DFT results

lanthanum copper silicide La2Cu3Si in P6_3/mmc, (10-10) slab, film 9.5 angstroms in thickness by r²SCAN -> ⟨d_NN⟩ 2.651 Å, film thickness t from the outermost nuclear positions 8.280 Å, minimum atomic pair distance r_min 2.449 Å
Cs2LiAgBr3Cl in P4mm by M11 -> computed energy band gap 8.05 eV
sodium scandium chromium oxide Na2ScCrO4 in P2/m, neutral O-site vacancy (3-fold site), 32-site supercell by HSE06 -> computed widest gap in the density of states around E_F 1.656 eV, computed electronic gap between occupied and empty levels 1.656 eV, cell spin magnetic moment 12 Bohr magnetons, maximum local spin moment 2.723 Bohr magnetons
K2TiF5 in Immm, (100) surface, 8.0 Å film by SevenNet-0 (machine-learned potential) -> γ_surf 0.38 J/m2
palladium gold telluride Pd8Au2Te in C2/m, (110) slab, film 3.9 angstroms in thickness by r²SCAN -> γ_surf 1.50 J/m2
ordered Sn0.0625Ge0.125Si0.8125 in Cm, neutral Ge-site vacancy (next to 1 Ge, 2 Si and 1 Sn), 32-site supercell by WC -> computed electronic gap between occupied and empty levels 0.000 eV
NiNb2S4Se2, sheet by r²SCAN -> length of lattice vector a 3.336 Å, b-axis length 17.97 Å, distance between the outermost atomic planes 3.406 Å
Pt3In2 intermetallic in P6_3/mmc, Sn-for-In substitution (site 1 of 3), 1-in-16 replacement by PET-MAD-S 1.6 (machine-learned potential) -> energy of substitution 0.29 eV
Ca2Pd2Cu intermetallic in Immm, (100) slab, film 8.5 angstroms in thickness by GGA-PBEsol -> workfunction 3.30 eV
magnesium lanthanum niobium oxide MgLa2NbO6 in R-3, N-for-O substitution, 1-in-18 replacement by HSE06 -> energy of substitution 1.48 eV
BaAgSi in P63/mmc, (11-20) surface, 8.7 Å film by HISS -> workfunction 3.18 eV
strontium lead tin oxide Sr2PbSnO6 in P2_1/c, (010) slab, film 11.8 angstroms in thickness by r²SCAN+rVV10 -> γ_surf 1.39 J/m2